formula; system; functional; remark; quadrupole coupling C_Q of ⁷¹Ga [MHz]
amorphous InGaZnO4 of low density (4.75 g/cm³); Ga atom (bonded to 4 O at 1.80 to 1.95 Å), defect-free, quenched sample 4; r2SCAN with semicore states; "such values missed their lab check; a learned potential made the glass"; -24.9